TiFeIrGa (F-43m)
functional: r2SCAN
mean phonon frequency: 206 1/cm
Debye temperature from the first moment of the phonon density of states: 396 K
largest gap in the phonon spectrum: 18 1/cm
zero-point energy: 38.3 meV per atom
specific heat capacity at constant volume c_V (T = 298 K): 0.250 kJ/(kg K)

AlB2-type TiB2 (P6/mmm)
functional: r2SCAN
average Ti vibrational frequency ω_av: 320 1/cm
average B vibrational frequency ω_av: 674 1/cm

Nb3Se4 (P63/m)
functional: r2SCAN
average Nb vibrational frequency ω_av: 183 1/cm
average Se vibrational frequency ω_av: 176 1/cm

AgBi2O4 (P4/ncc)
functional: r2SCAN
average Ag vibrational frequency ω_av: 159 1/cm
average Bi vibrational frequency ω_av: 102 1/cm
average O vibrational frequency ω_av: 369 1/cm

Tl6SeI4 (thallium selenide iodide) (P4/mnc)
functional: r2SCAN+rVV10
average Tl vibrational frequency ω_av: 43 1/cm
average Se vibrational frequency ω_av: 110 1/cm
average I vibrational frequency ω_av: 61 1/cm

In5As3S3 (Pmm2)
functional: r2SCAN+rVV10
average In vibrational frequency ω_av: 121 1/cm
average As vibrational frequency ω_av: 179 1/cm
average S vibrational frequency ω_av: 224 1/cm

MnHfF6 (R-3)
functional: r2SCAN+U
average Mn vibrational frequency ω_av: 209 1/cm
average Hf vibrational frequency ω_av: 164 1/cm
average F vibrational frequency ω_av: 275 1/cm

iseite (Mn2Mo3O8)
functional: r2SCAN+U
average Mn vibrational frequency ω_av: 199 1/cm
average Mo vibrational frequency ω_av: 275 1/cm
average O vibrational frequency ω_av: 465 1/cm

CuV(PO4)2 (P21/m)
functional: r2SCAN
average Cu vibrational frequency ω_av: 192 1/cm
average V vibrational frequency ω_av: 325 1/cm
average P vibrational frequency ω_av: 621 1/cm
average O vibrational frequency ω_av: 520 1/cm

β-manganese monosulfide
functional: r2SCAN
average Mn vibrational frequency ω_av: 161 1/cm
average S vibrational frequency ω_av: 247 1/cm

BaGe7P12 (R-3)
functional: r2SCAN
average Ba vibrational frequency ω_av: 55 1/cm
average Ge vibrational frequency ω_av: 192 1/cm
average P vibrational frequency ω_av: 288 1/cm

Ba6N2Te3 (R-3c)
functional: r2SCAN+rVV10
average Ba vibrational frequency ω_av: 83 1/cm
average N vibrational frequency ω_av: 285 1/cm
average Te vibrational frequency ω_av: 80 1/cm

LiLa2NbO6 (P21/c)
functional: r2SCAN
average Li vibrational frequency ω_av: 304 1/cm
average La vibrational frequency ω_av: 125 1/cm
average Nb vibrational frequency ω_av: 252 1/cm
average O vibrational frequency ω_av: 386 1/cm

elpasolite cesium lithium yttrium chloride (Fm-3m)
functional: r2SCAN+rVV10
average Cs vibrational frequency ω_av: 55 1/cm
average Li vibrational frequency ω_av: 219 1/cm
average Y vibrational frequency ω_av: 160 1/cm
average Cl vibrational frequency ω_av: 145 1/cm

KMn(SeO4)2 (P-1)
functional: r2SCAN
average K vibrational frequency ω_av: 107 1/cm
average Mn vibrational frequency ω_av: 270 1/cm
average Se vibrational frequency ω_av: 332 1/cm
average O vibrational frequency ω_av: 441 1/cm

Rb3Mo2Cl9 (P63/mmc)
functional: r2SCAN+U+rVV10
average Rb vibrational frequency ω_av: 60 1/cm
average Mo vibrational frequency ω_av: 182 1/cm
average Cl vibrational frequency ω_av: 171 1/cm

Ge2P2S6 (Pc)
functional: r2SCAN+rVV10
average Ge vibrational frequency ω_av: 122 1/cm
average P vibrational frequency ω_av: 407 1/cm
average S vibrational frequency ω_av: 238 1/cm

C3H10Mn2N2Se2 (Cmc21)
functional: r2SCAN+rVV10
average N vibrational frequency ω_av: 638 1/cm
average H vibrational frequency ω_av: 1709 1/cm
average Mn vibrational frequency ω_av: 166 1/cm
average C vibrational frequency ω_av: 805 1/cm
average Se vibrational frequency ω_av: 133 1/cm

MgGa2Te2Se2 (P1)
functional: r2SCAN+rVV10
average Mg vibrational frequency ω_av: 236 1/cm
average Ga vibrational frequency ω_av: 169 1/cm
average Te vibrational frequency ω_av: 107 1/cm
average Se vibrational frequency ω_av: 142 1/cm

PbTiO3 (lead titanium oxide) (P21/m)
functional: r2SCAN
average Pb vibrational frequency ω_av: 78 1/cm
average Ti vibrational frequency ω_av: 350 1/cm
average O vibrational frequency ω_av: 392 1/cm

Ba2FeScO5 (P21/m)
functional: r2SCAN+U
average Ba vibrational frequency ω_av: 101 1/cm
average Fe vibrational frequency ω_av: 288 1/cm
average Sc vibrational frequency ω_av: 279 1/cm
average O vibrational frequency ω_av: 358 1/cm

tetragonal thallium indium telluride
functional: r2SCAN+rVV10
average Tl vibrational frequency ω_av: 36 1/cm
average In vibrational frequency ω_av: 113 1/cm
average Te vibrational frequency ω_av: 92 1/cm

Mg5CdO6 (C2/m)
functional: r2SCAN
average Mg vibrational frequency ω_av: 325 1/cm
average Cd vibrational frequency ω_av: 159 1/cm
average O vibrational frequency ω_av: 418 1/cm

CdSn2F6·6H2O (P-1)
functional: r2SCAN+rVV10
average Cd vibrational frequency ω_av: 110 1/cm
average Sn vibrational frequency ω_av: 119 1/cm
average O vibrational frequency ω_av: 392 1/cm
average H vibrational frequency ω_av: 1699 1/cm
average F vibrational frequency ω_av: 237 1/cm

Bi2S3 (bismuth trisulfide) (R-3m)
functional: r2SCAN+rVV10
average Bi vibrational frequency ω_av: 76 1/cm
average S vibrational frequency ω_av: 198 1/cm

Ca9Sn3N2 (P-3m1)
functional: r2SCAN
average Ca vibrational frequency ω_av: 169 1/cm
average Sn vibrational frequency ω_av: 86 1/cm
average N vibrational frequency ω_av: 385 1/cm

Li4RuTcO6 (C2)
functional: r2SCAN
average Li vibrational frequency ω_av: 348 1/cm
average Ru vibrational frequency ω_av: 249 1/cm
average Tc vibrational frequency ω_av: 249 1/cm
average O vibrational frequency ω_av: 443 1/cm

pyrite-type palladium diarsenide
functional: r2SCAN
average Pd vibrational frequency ω_av: 173 1/cm
average As vibrational frequency ω_av: 189 1/cm

MnSn2 (manganese distannide) (I4/mcm)
functional: r2SCAN
average Mn vibrational frequency ω_av: 164 1/cm
average Sn vibrational frequency ω_av: 93 1/cm

Cu2HgSiSe2S2 (C2)
functional: r2SCAN
average Cu vibrational frequency ω_av: 112 1/cm
average Hg vibrational frequency ω_av: 58 1/cm
average Si vibrational frequency ω_av: 359 1/cm
average Se vibrational frequency ω_av: 159 1/cm
average S vibrational frequency ω_av: 269 1/cm

Ba3CoSb2O9 (P-3m1)
functional: r2SCAN+U
mean phonon frequency: 294 1/cm
Debye temperature from the first moment of the phonon density of states: 564 K
largest gap in the phonon spectrum: 31 1/cm
zero-point energy: 54.6 meV per atom
specific heat capacity at constant volume c_V (T = 298 K): 0.359 kJ/(kg K)

FeNbF6 (P-1)
functional: r2SCAN+U
average Fe vibrational frequency ω_av: 211 1/cm
average Nb vibrational frequency ω_av: 250 1/cm
average F vibrational frequency ω_av: 272 1/cm